Simulation summary

formula; symmetry; system; theory; result
Pd2Hf; #139; -; PET-OMat-S (machine-learned potential); "stiffness matrix element C44 56.55 GPa; Poisson's ratio νH in the Hill approximation 0.370"
Zr4PbC2Se; P-6m2; on the lattice of Zr4SnC2Se; MACE-MPA-0 (machine-learned potential); "stiffness matrix element C44 80.11 GPa; Poisson's ratio νH in the Hill approximation 0.278; isotropic aggregate VP 5.661 km s⁻¹; transverse elastic wave velocity in the polycrystal 3.141 km s⁻¹; Debye characteristic temperature from elastic data 402.8 K"
SnLi3; #225; -; DFT-PBEsol; "stiffness matrix element C44 38.37 GPa; Poisson's ratio νH in the Hill approximation 0.220; isotropic aggregate VP 4.183 km s⁻¹; transverse elastic wave velocity in the polycrystal 2.508 km s⁻¹; Debye characteristic temperature from elastic data 320.0 K"
CoNiMn2; P-6m2; on the lattice of CoNiPt2; MACE-MPA-0 (machine-learned potential); "stiffness matrix element C44 30.30 GPa; Poisson's ratio νH in the Hill approximation 0.217; isotropic aggregate VP 3.705 km s⁻¹; transverse elastic wave velocity in the polycrystal 2.228 km s⁻¹; Debye characteristic temperature from elastic data 306.7 K"
Ta5Al2C3; R-3m; -; PET-OMat-S (machine-learned potential); "stiffness matrix element C44 149.9 GPa; Poisson's ratio νH in the Hill approximation 0.247; isotropic aggregate VP 5.582 km s⁻¹; transverse elastic wave velocity in the polycrystal 3.235 km s⁻¹; Debye characteristic temperature from elastic data 444.8 K"
PdZr2Si2; #127; -; SevenNet-l3i5 (machine-learned potential); "stiffness matrix element C44 79.72 GPa; Poisson's ratio νH in the Hill approximation 0.303; isotropic aggregate VP 5.779 km s⁻¹; transverse elastic wave velocity in the polycrystal 3.071 km s⁻¹; Debye characteristic temperature from elastic data 396.1 K"
WNiAs2; #194; keeping the NiWP2 lattice; PET-OMat-S (machine-learned potential); "stiffness matrix element C44 175.4 GPa; Poisson's ratio νH in the Hill approximation 0.348; isotropic aggregate VP 6.003 km s⁻¹; transverse elastic wave velocity in the polycrystal 2.895 km s⁻¹; Debye characteristic temperature from elastic data 405.4 K"
HgZr4Hf; #123; keeping the HfZr4Zn lattice; PET-OMat-S (machine-learned potential); "stiffness matrix element C44 66.99 GPa; Poisson's ratio νH in the Hill approximation 0.340; isotropic aggregate VP 4.112 km s⁻¹; transverse elastic wave velocity in the polycrystal 2.027 km s⁻¹; Debye characteristic temperature from elastic data 243.1 K"